Calculated properties

| Formula | Symmetry | Theory | ΔEf [eV per atom] |
|---|---|---|---|
| Ga2SeS | R3m | r2SCAN+rVV10 | -0.71 |